Within r²SCAN+rVV10, RbCaBiI6 (P312) is found to have an effective mass of holes in the a–b plane of 9.6 mₑ and a c-axis hole mass mh,c of 4.6 mₑ.

BaSi(PO4)2 (C2/m) was studied in r²SCAN, where its effective hole mass parallel to b equals 1.0 mₑ, its hole eff. mass (37° from c) equals 3.5 mₑ and its hole mass 37° off the bc-plane normal equals 17 mₑ.

Ba4SrTe5 (I4/mmm) was studied in r²SCAN+rVV10, where its effective mass of holes in the a–b plane equals 0.66 mₑ and its c-axis hole mass mh,c equals 0.72 mₑ.

Nb2Ru2SbAs (Pm) was studied in r²SCAN, where its effective hole mass parallel to b equals 0.61 mₑ, its hole effective mass mh* at 8° from [100] equals 0.73 mₑ and its hole effective mass at 8 degrees from the direction perpendicular to the ab plane equals 0.80 mₑ.

Within r²SCAN+rVV10, C12H12Br2N8 (C2/c) is found to have a hole effective mass at 14 degrees from the direction perpendicular to the ab plane of 1.5 mₑ, a hole effective mass mh* at 14° from [100] of 3.0 mₑ and an effective hole mass parallel to b of 4.3 mₑ.

trilithium niobate (C2/m) was studied in r²SCAN, where its hole mass 24° off [101] equals 1.4 mₑ, its effective hole mass parallel to b equals 1.5 mₑ and its hole mass 12° off [10−1] equals 8.0 mₑ.

Within r²SCAN+U, CuFe2Ti3(PO4)6 (P1) is found to have a hole mass 12° off the bc-plane normal of 32 mₑ.

tripotassium hexafluorogallate (R-3) was studied in r²SCAN, where its effective mass of holes in the a–b plane equals 25 mₑ and its c-axis hole mass mh,c equals 29 mₑ.

NaCu2AuCl8 (P2/m) was studied in r²SCAN+rVV10, where its hole effective mass mh* at 24° from [100] equals 8.5 mₑ, its effective hole mass parallel to b equals 9.2 mₑ and its hole mass 16° off [101] equals 22 mₑ.

Within r²SCAN, CsCoIO6 (P312) is found to have an effective mass of holes in the a–b plane of 12 mₑ.

Within r²SCAN, RhAsP (P21/c) is found to have an effective hole mass parallel to b of 0.23 mₑ, a hole mass 11° off [10−1] of 0.25 mₑ and a hole mass 12° off [101] of 0.67 mₑ.

Within r²SCAN, Mg6Sn2Ge (Immm) is found to have a hole eff. mass (a direction) of 0.16 mₑ, an effective hole mass parallel to b of 0.34 mₑ and a c-axis hole mass mh,c of 0.83 mₑ.

Within r²SCAN+rVV10, LaBiTe (Pnma) is found to have an effective hole mass parallel to b of 0.31 mₑ, a hole eff. mass (a direction) of 0.36 mₑ and a c-axis hole mass mh,c of 0.75 mₑ.

Within r²SCAN, TlHg2InF8 (P-1) is found to have a hole eff. mass (a direction) of 0.98 mₑ and a hole eff. mass (3° from c) of 7.9 mₑ.

CsPaOBr4 (C2/m) was studied in r²SCAN+rVV10, where its effective hole mass parallel to b equals 0.68 mₑ, its hole mass 2° off [10−1] equals 2.8 mₑ and its hole mass 23° off [101] equals 2.9 mₑ.

BaAg2GeSe3S (Cm) was studied in r²SCAN+rVV10, where its effective hole mass parallel to b equals 0.38 mₑ, its hole effective mass at 5 degrees from the direction perpendicular to the ab plane equals 0.40 mₑ and its hole effective mass mh* at 5° from [100] equals 0.84 mₑ.

CsNpSn2Br8 (P-1) was studied in r²SCAN+rVV10, where its hole mass 3° off [1−10] equals 1.9 mₑ and its hole mass 5° off [110] equals 34 mₑ.

Within r²SCAN+rVV10, C4H8Cl2CuN2O4 (C2/c) is found to have a hole mass 4° off the bc-plane normal of 1.8 mₑ, a hole eff. mass (4° from c) of 8.4 mₑ and an effective hole mass parallel to b of 19 mₑ.

BaNpCl6 (R-3) was studied in r²SCAN+rVV10, where its effective mass of holes in the a–b plane equals 29 mₑ and its c-axis hole mass mh,c equals 12 mₑ.

Tl2AgBr3Cl (Amm2) was studied in r²SCAN+rVV10, where its hole eff. mass (a direction) equals 0.44 mₑ, its c-axis hole mass mh,c equals 0.51 mₑ and its effective hole mass parallel to b equals 0.77 mₑ.

Within r²SCAN, K2Cd2Si2O7 (P-31m) is found to have an effective mass of holes in the a–b plane of 1.7 mₑ and a c-axis hole mass mh,c of 17 mₑ.

Cs2Rb3F5 (C2/m) was studied in r²SCAN, where its effective hole mass parallel to b equals 12 mₑ, its hole effective mass perpendicular to the bc plane equals 25 mₑ and its c-axis hole mass mh,c equals 33 mₑ.

Tb7PtI12 (R-3) was studied in r²SCAN+rVV10, where its effective mass of holes in the a–b plane equals 6.3 mₑ and its c-axis hole mass mh,c equals 4.4 mₑ.

Within r²SCAN, CaAsS3 (P21/c) is found to have a hole effective mass at 4 degrees from the direction perpendicular to the ab plane of 1.2 mₑ, a hole effective mass mh* at 4° from [100] of 5.3 mₑ and an effective hole mass parallel to b of 7.5 mₑ.